Calculated properties

Task: estimate the r²SCAN result for Au₆InSn in P6̄m2.
Answer: formation energy per atom -0.06 eV/atom

Experiment gives unstrained ZnTe (zincblende, F-43m) a hole mass of 0.6 m_e.
Task: estimate the PBEsol+D3(BJ) result for zinc-blende ZnTe (+1.2% shear deformation between [110] and [001]).
Answer: harmonic average of the effective mass of holes over crystal directions 0.191 m0, strain energy per atom 0.408 meV atom⁻¹ and tangential stress 0.403 GPa

Task: estimate the HSE06 result for Mg₄Sc₅Ni in P4/mmm (+2% [001] uniaxial strain).
Answer: average volume per atom 22.1 Å^3/atom

Q: What does PBEsol give for ScCuPb in P6̄2m ((101̄0) plane strained biaxially by -1.6%)?
A: The average volume per atom is 19.1 Å^3/atom.

Q: What does PBEsol give for TaTiMoPd in P4mm (constrained to the HfTiMoPd lattice)?
A: The average DOS within approximately ±0.2 eV of the Fermi level is 0.809 states/eV per atom and the avg. Fermi velocity vF is 3.439 10⁵ m/s.

Task: estimate the HSE06 result for Zr2Si in I4/mcm (+2.4% uniaxial strain along [110], other dimensions held).
Answer: average DOS within approximately ±0.2 eV of the Fermi level 0.260 states/eV per atom

Q: What does PBEsol give for AlBSb₂ in R3m ((101̄0) plane strained biaxially by +0.75%)?
A: The average DOS within approximately ±0.2 eV of the Fermi level is 0.061 states/eV per atom, the strain energy per atom is 1.232 meV atom⁻¹ and the average in-plane stress (σxx + σyy)/2 (tensile > 0) is 1.121 GPa.

Q: What does HSE06 give for RaMoF₆ in R3̄m ((112̄0) plane strained biaxially by -2%)?
A: The net magnetization is 0.25 μB/atom.

Task: estimate the SOGGA result for Ba3Fe3Si2TaO14 in P321 (spins up-up-down).
Answer: net magnetization 0.22 μB/atom

Task: estimate the LDA result for TiPtGa in P6₃/mmc.
Answer: average volume per atom 14.6 Å^3/atom

Task: estimate the mBEEF result for Cr₃S₄ in R3̄.
Answer: average DOS within approximately ±0.4 eV of the Fermi level 0.628 states/eV per atom

Task: estimate the HSE06 result for CeAu2In in Fm-3m.
Answer: average DOS within approximately ±0.2 eV of the Fermi level 0.324 states/eV per atom, degree of spin polarisation around EF -3.69 % and largest atomic spin magnetic moment 0.958 μ_B